{"formula": "gas-phase dissociation MnMe(CO) → Mn(CO) + CH3", "xc": "B2GP-PLYP-D3(BJ)//ωB97X-D3(BJ)", "remark": "not checked against measurements; spin-contaminated; a structure keeps a stray imaginary mode; a ligand is only loosely held, with no true bond", "BDE at 0 K [eV]": 1.70}
{"formula": "cleavage of the YClBr–Cl bond in gas-phase YCl2Br", "xc": "CCSD(T)//ωB97X-D3(BJ)", "remark": "not checked against measurements", "BDE at 0 K [eV]": 5.30}
{"formula": "CoCl(CO) + CO dissociation channel of the isolated CoCl(CO)2 molecule", "xc": "ωB97M-V//ωB97X-D3(BJ)", "remark": "not checked against measurements", "BDE at 0 K [eV]": 0.83}
{"formula": "gas-phase dissociation Ag(dmae) → Ag + dmae", "case": "dmae: 2-dimethylaminoethoxo", "xc": "B2GP-PLYP-D3(BJ)//ωB97X-D3(BJ)", "remark": "not checked against measurements", "BDE at 0 K [eV]": 2.29}
{"formula": "the gas-phase dissociation dmap → (CH3)2NCH2CHCH3 + O", "case": "parent molecule: 1-dimethylamino-2-propoxyl radical", "xc": "ωB97M-V//ωB97X-D3(BJ)", "remark": "not checked against measurements", "BDE at 0 K [eV]": 4.07}
{"formula": "gas-phase dissociation Nb(OMe)3 → Nb(OMe)2 + OCH3", "xc": "B2GP-PLYP-D3(BJ)//ωB97X-D3(BJ)", "remark": "not checked against measurements", "BDE at 0 K [eV]": 4.21}
{"formula": "cleavage of the CF2BrCFBr–F bond in gas-phase CF2BrCF2Br", "case": "parent molecule: 1,2-dibromotetrafluoroethane", "xc": "B2GP-PLYP-D3(BJ)//ωB97X-D3(BJ)", "remark": "not checked against measurements", "BDE at 0 K [eV]": 4.77}
{"formula": "cleavage of the TeOCl2–O bond in gas-phase TeO2Cl2", "xc": "r²SCAN-D4//ωB97X-D3(BJ)", "remark": "not checked against measurements", "BDE at 0 K [eV]": 2.10}
{"formula": "Fe(CO)2(PH3) + CO dissociation channel of the isolated Fe(CO)3(PH3) molecule", "xc": "r²SCAN-D4//ωB97X-D3(BJ)", "remark": "not checked against measurements; a ground state's spin is unsure", "BDE at 0 K [eV]": 1.79}
{"formula": "gas-phase dissociation TiCpBr2 → TiCpBr + Br", "xc": "B2GP-PLYP-D3(BJ)//ωB97X-D3(BJ)", "remark": "not checked against measurements", "BDE at 0 K [eV]": 3.85}
{"formula": "gas-phase dissociation SnCl3(NHMe) → SnCl2(NHMe) + Cl", "xc": "ωB97M-V//ωB97X-D3(BJ)", "remark": "not checked against measurements", "BDE at 0 K [eV]": 3.56}
{"formula": "the gas-phase dissociation InMePh → InPh + CH3", "xc": "CCSD(T)//ωB97X-D3(BJ)", "remark": "not checked against measurements", "BDE at 0 K [eV]": 1.02}
{"formula": "SiCl + CF3 dissociation channel of the isolated Si(CF3)Cl molecule", "xc": "B2GP-PLYP-D3(BJ)//ωB97X-D3(BJ)", "remark": "not checked against measurements", "BDE at 0 K [eV]": 2.84}
{"formula": "gas-phase dissociation Ni(EtCp)F → NiF + EtCp", "xc": "r²SCAN-D4//ωB97X-D3(BJ)", "remark": "not checked against measurements; an electronic state is unsure", "BDE at 0 K [eV]": 3.85}
{"formula": "gas-phase dissociation MoCpBr2 → MoCpBr + Br", "xc": "ωB97M-V//ωB97X-D3(BJ)", "remark": "not checked against measurements", "BDE at 0 K [eV]": 3.29}
{"formula": "cleavage of the CF2CCl–F bond in gas-phase C2F3Cl", "case": "parent molecule: chlorotrifluoroethylene", "xc": "CCSD(T)//ωB97X-D3(BJ)", "remark": "not checked against measurements", "BDE at 0 K [eV]": 5.03}
{"formula": "the gas-phase dissociation SiCp → Si + Cp", "xc": "CCSD(T)//ωB97X-D3(BJ)", "remark": "not checked against measurements", "BDE at 0 K [eV]": 3.00}
{"formula": "the gas-phase dissociation GeCl3Br → GeCl3 + Br", "xc": "B2GP-PLYP-D3(BJ)//ωB97X-D3(BJ)", "remark": "not checked against measurements", "BDE at 0 K [eV]": 3.19}
{"formula": "As + Br dissociation channel of the isolated AsBr molecule", "xc": "CCSD(T)//ωB97X-D3(BJ)", "remark": "not checked against measurements", "BDE at 0 K [eV]": 2.45}
{"formula": "cleavage of the As(OH)–O bond in gas-phase AsO(OH)", "xc": "CCSD(T)//ωB97X-D3(BJ)", "remark": "not checked against measurements", "BDE at 0 K [eV]": 5.65}
{"formula": "the gas-phase dissociation SnH(OMe)2 → SnH(OMe) + OCH3", "xc": "r²SCAN-D4//ωB97X-D3(BJ)", "remark": "not checked against measurements", "BDE at 0 K [eV]": 1.77}
{"formula": "cleavage of the InF(NH2)–F bond in gas-phase InF2(NH2)", "xc": "PBE0-D3(BJ)//ωB97X-D3(BJ)", "remark": "not checked against measurements", "BDE at 0 K [eV]": 4.45}
{"formula": "gas-phase dissociation ZnEt(NEt2) → ZnEt + NEt2", "xc": "B2GP-PLYP-D3(BJ)//ωB97X-D3(BJ)", "remark": "not checked against measurements", "BDE at 0 K [eV]": 3.04}
{"formula": "the gas-phase dissociation C2F5Cl → CF2Cl + CF3", "case": "parent molecule: chloropentafluoroethane", "xc": "PBE0-D3(BJ)//ωB97X-D3(BJ)", "remark": "not checked against measurements", "BDE at 0 K [eV]": 3.70}
{"formula": "cleavage of the SnFBr2–Br bond in gas-phase SnFBr3", "xc": "CCSD(T)//ωB97X-D3(BJ)", "remark": "not checked against measurements", "BDE at 0 K [eV]": 3.02}
{"formula": "Ni(C2H4) + CO dissociation channel of the isolated Ni(C2H4)(CO) molecule", "xc": "ωB97M-V//ωB97X-D3(BJ)", "remark": "not checked against measurements", "BDE at 0 K [eV]": 1.80}
{"formula": "NbCl4 + NCO dissociation channel of the isolated NbCl4(NCO) molecule", "xc": "PBE0-D3(BJ)//ωB97X-D3(BJ)", "remark": "not checked against measurements", "BDE at 0 K [eV]": 3.17}
{"formula": "gas-phase dissociation Mo(MeCp)(CO) → Mo(MeCp) + CO", "xc": "r²SCAN-D4//ωB97X-D3(BJ)", "remark": "not checked against measurements; a ground state's spin is unsure", "BDE at 0 K [eV]": 2.45}
{"formula": "gas-phase dissociation GaF3(NCMe) → GaF2(NCMe) + F", "case": "NCMe: acetonitrile", "xc": "B2GP-PLYP-D3(BJ)//ωB97X-D3(BJ)", "remark": "not checked against measurements", "BDE at 0 K [eV]": 5.67}
{"formula": "gas-phase dissociation iPrCpH → C8H11 (SMILES C[C](C)C1=CC=CC1) + H", "case": "parent molecule: 1-isopropylcyclopentadiene", "xc": "r²SCAN-D4//ωB97X-D3(BJ)", "remark": "not checked against measurements", "BDE at 0 K [eV]": 2.90}
{"formula": "gas-phase dissociation Ru(CO)4(PMe3) → Ru(CO)4 + PMe3", "xc": "ωB97M-V//ωB97X-D3(BJ)", "remark": "not checked against measurements", "BDE at 0 K [eV]": 1.88}
{"formula": "gas-phase dissociation Ta(NtBu)(OH)3 → Ta(NtBu)(OH)2 + OH", "xc": "ωB97M-V//ωB97X-D3(BJ)", "remark": "not checked against measurements", "BDE at 0 K [eV]": 5.41}